crystal	system	functional	remark	energy difference ΔE with respect to O at the surface adsorption site [eV]
subsurface O interstitial at the Sc-terminated ScSi(010) surface	axes c < a < b, the most weakly bound atom of an adsorbed layer of 5.2 O atoms/nm² (3 per cell), with the others left on the surface, most stable site up to 2.15 Å deep	r2SCAN+rVV10 on rescaled rev-vdW-DF2 geometries	the same calculation in rev-vdW-DF2 missed its lab check on pure metals	0.26
interstitial O atom beneath the Ru(10-11) surface	O coverage 10.6 atoms/nm² (7 per cell), most weakly bound atom at its most stable subsurface site within 2.15 Å of the surface, the rest staying adsorbed	r2SCAN+rVV10 on rescaled rev-vdW-DF2 geometries	the same calculation in rev-vdW-DF2 missed its lab check on pure metals; a host atom moved far off its site	2.23
subsurface O interstitial at the Si-terminated ZrSi$_2$(021) surface	axes c < a < b, the most weakly bound atom of an adsorbed layer of 9.8 O atoms/nm² (6 per cell), with the others left on the surface, most stable site 2.58 to 5.16 Å deep	rev-vdW-DF2	this method missed its lab check on pure metals	1.86